First-principles data

## NiRu3ScY (R3m, rhombohedral)
PBEsol results
density of states N(E) averaged over approximately EF ± 0.4 eV: 0.858 states/eV per atom
Sc2Ru3Ni–Y2Ru3Ni mixing energy (R-3m endmembers as reference): 10.32 meV/atom

## MoTaO4 (Cmmm, orthorhombic)
HISS results
density of states N(E) averaged over approximately EF ± 0.2 eV: 0.286 states/eV per atom

## HgMgSe2 (Pmn21, orthorhombic)
PET-OMAD-S (machine-learned potential) results
polycrystalline shear modulus in the Voigt-Reuss-Hill approximation: 13.00 GPa
polycrystalline Young's modulus (Hill): 35.73 GPa
VRH Poisson's ratio: 0.374
longitudinal acoustic velocity (polycrystalline average): 3.335 km s⁻¹
shear sound speed (polycrystalline): 1.498 km s⁻¹
θD from the mean sound velocity: 166.8 K

## HgCdOSe (Pca21, orthorhombic), Au on the Hg site (Au_Hg), 1 out of 8
PBEsol results
lattice parameter a: 6.645 Å
b-axis lattice constant: 7.924 Å
lattice parameter c: 6.361 Å
mean separation between the doped site and its nearest neighbour (NN): 2.111 Å
per-atom volume change ΔV/V0: -0.993 %

## Ga3Cu3TiHf2 (Amm2, orthorhombic)
PBEsol results
density of states N(E) averaged over approximately EF ± 0.4 eV: 0.451 states/eV per atom
HfCuGa–TiCuGa mixing energy (P-62m endmembers as reference): 3.910 meV/atom

## Fe2Co2Al (R-3m), (0001) surface, 12.4 Å film
PBEsol+DMFT results
long-time d-shell moment in the paramagnet (maximum over sites): 2.623 μB
highest instantaneous on-site magnetic moment of the d electrons: 2.792 μB

## Si3C(001) slab (Cmcm, orthorhombic), d_slab = 8.3 Å
MACE-MPA-0 (machine-learned potential) results
surface energy per unit area: 1.32 J/m^2

## Pd2NiSb6 (P-31m), (10-10) surface, 22.9 Å film
BEEF-vdW results
density of states N(E) averaged over approximately EF ± 0.2 eV: 0.509 states/eV per atom